formula  space group  case  functional  remark  result
trigonal CsRbWF6  P3m1  -  OFR2  -  DOS near E_F (about ±0.2 eV) 1.739 states/eV per atom
rhombohedral CrPbS2  R-3m  -  AM05  -  DOS near E_F (about ±0.2 eV) 0.554 states/eV per atom; mean Fermi velocity ⟨v_F⟩ 3.623 10⁵ m/s; spin polarization near the Fermi level 80.51 %; largest on-site spin moment 2.756 μ_B
hexagonal Sc3Cu4Si2  P-62m  -  DFT (PBEsol)  -  DOS near E_F (about ±0.2 eV) 0.559 states/eV per atom; VRH shear modulus G 67.78 GPa; isotropic Young's modulus in the Voigt–Reuss–Hill (VRH) scheme 171.5 GPa; C11 196.4 GPa; C12 66.21 GPa; C13 96.49 GPa
trigonal TiMoS3Te  P3m1  at p = 4 GPa  rVV10  -  DOS near E_F (about ±0.2 eV) 0.562 states/eV per atom; spin polarization near the Fermi level 49.32 %; largest on-site spin moment 0.383 μ_B
orthorhombic PtGeSi  Imm2  -  vdW-DF-cx  -  DOS near E_F (about ±0.2 eV) 0.416 states/eV per atom; mean Fermi velocity ⟨v_F⟩ 8.388 10⁵ m/s
V2In  I4/mmm  +3% uniaxial strain along [001]  r2SCAN meta-GGA  -  DOS near E_F (about ±0.2 eV) 0.631 states/eV per atom; mean Fermi velocity ⟨v_F⟩ 3.883 10⁵ m/s; Drude plasma energy ħω_p averaged over directions 4.187 eV; basal-plane Drude plasma energy ħω_p 4.925 eV; ω_p ∥ c 2.022 eV; directionally averaged resistivity–mean free path product 12.47 10⁻¹⁶ Ω m²
Zr2InC  R3m  on the lattice of Nb2InC  r2SCAN meta-GGA  -  DOS near E_F (about ±0.2 eV) 0.279 states/eV per atom; mean Fermi velocity ⟨v_F⟩ 5.324 10⁵ m/s; Drude plasma energy ħω_p averaged over directions 3.932 eV; basal-plane Drude plasma energy ħω_p 4.686 eV; ω_p ∥ c 1.571 eV; directionally averaged resistivity–mean free path product 20.87 10⁻¹⁶ Ω m²
cubic PdCuZn2  Fm-3m  keeping the PdCuAl2 lattice  rSCAN  -  DOS near E_F (about ±0.2 eV) 0.297 states/eV per atom; mean Fermi velocity ⟨v_F⟩ 11.72 10⁵ m/s
tetragonal MgLa2N2  I4/mmm  -  DFT (PBEsol)  -  DOS near E_F (about ±0.2 eV) 0.379 states/eV per atom; VRH shear modulus G 56.82 GPa; isotropic Young's modulus in the Voigt–Reuss–Hill (VRH) scheme 141.6 GPa; C11 166.9 GPa; C12 73.09 GPa; C13 57.45 GPa
Nb2GaC MAX phase  -  -  LAK  -  DOS near E_F (about ±0.2 eV) 0.413 states/eV per atom
trigonal CaAu2AgZn2  P-3m1  -  r2SCAN meta-GGA  -  DOS near E_F (about ±0.2 eV) 0.345 states/eV per atom
IrAgCuGa  F-43m  on the lattice of IrPdCuGa  r2SCAN+rVV10+SOC  -  DOS near E_F (about ±0.2 eV) 0.339 states/eV per atom; mean Fermi velocity ⟨v_F⟩ 7.529 10⁵ m/s
tetragonal CaGe2Zn2  I4/mmm  keeping the CaCu2Zn2 lattice  HSE06 hybrid DFT  -  DOS near E_F (about ±0.2 eV) 0.236 states/eV per atom
orthorhombic Pt2CuAl  Pmmm  -  r2SCAN meta-GGA  -  DOS near E_F (about ±0.2 eV) 0.224 states/eV per atom; mean Fermi velocity ⟨v_F⟩ 8.912 10⁵ m/s; Drude plasma energy ħω_p averaged over directions 6.401 eV; directionally averaged resistivity–mean free path product 12.21 10⁻¹⁶ Ω m²
CuZn3Te4  P-43m  +2% biaxial strain in the (110) plane, other dimensions held  HSE06 hybrid DFT  doubtful: the k-mesh, or the interpolation on it, may be too coarse  DOS near E_F (about ±0.2 eV) 0.430 states/eV per atom
rhombohedral Mn3Fe5  R32  -  HSE06 hybrid DFT  -  DOS near E_F (about ±0.2 eV) 0.348 states/eV per atom; spin polarization near the Fermi level -28.34 %; largest on-site spin moment 4.012 μ_B
trigonal Hf2Se3Te  P3m1  under uniaxial strain of -2.25% in the [1-100] direction  r2SCAN+D3(BJ)  -  DOS near E_F (about ±0.2 eV) 0.153 states/eV per atom; strain energy E_s 4.575 meV per atom; tension-positive uniaxial stress -2.410 GPa
tetragonal Mg2IrSi2  P4/mbm  -  DFT (PBEsol)  -  DOS near E_F (about ±0.2 eV) 0.158 states/eV per atom
orthorhombic TaW3B4  Pmm2  -  GAM  -  DOS near E_F (about ±0.2 eV) 0.335 states/eV per atom
tetragonal MnIrGa  I4mm  -  DFT-LDA  not the ground state  DOS near E_F (about ±0.2 eV) 0.836 states/eV per atom; mean Fermi velocity ⟨v_F⟩ 2.538 10⁵ m/s; spin polarization near the Fermi level 30.34 %; largest on-site spin moment 1.163 μ_B
Ga3AlN3Sb  P3m1  -  HSE06 hybrid DFT  -  DOS near E_F (about ±0.2 eV) 0.122 states/eV per atom
tetragonal MgCu2Zn4  I4/mmm  -  HSE06 hybrid DFT  -  DOS near E_F (about ±0.2 eV) 0.276 states/eV per atom
tetragonal HfZrGe2As2  P4mm  -  DFT (PBEsol)  doubtful  DOS near E_F (about ±0.2 eV) 0.352 states/eV per atom
Hf2VMo2  R-3m  +3.6% uniaxial strain along [11-20]  r2SCAN meta-GGA  -  DOS near E_F (about ±0.2 eV) 1.025 states/eV per atom; strain energy E_s 7.849 meV per atom; tension-positive uniaxial stress 4.186 GPa